First-principles data

With PBEsol, we obtain for a neutral Ni monovacancy (9-fold site) in Ga6Ni4Y [P-6m2, hexagonal] (33 atoms/cell) a density of states N(E) averaged over approximately E_F ± 0.4 eV of 0.383 states/eV per atom.